formula, symmetry, system, functional, ideal tensile strength [GPa], tensile strain at maximum stress [%]
TiAl₂NiO₆, #146, along: 0 0 1, DFT (r2SCAN), 37.6, 14
Cr₅VTa₂Ti, #164, along: 0 0 1, DFT (r2SCAN), 34.2, 24
Zn₈Cd₁₄Ag₂₂S₉, #115, along: 0 0 1, r2SCAN+rVV10, 7.4, 16